Simulation summary

Crystal	System	Functional	Remark	Oxygen-17 quadrupolar coupling C_Q [MHz]	Quadrupolar asymmetry parameter ηQ
InGaZnO4 in the amorphous phase	O atom (bonded to 1 In, 1 Ga and 2 Zn; 3.53 Å from the defect) at interstitial H (charge +1; as a hydroxyl; nearest metals Ga at 2.5 Å, Zn at 2.6 Å, Zn at 2.7 Å, In at 2.7 Å and Zn at 3.1 Å)	r2SCAN	such values missed their lab check; a learned potential made the glass	3.34	0.25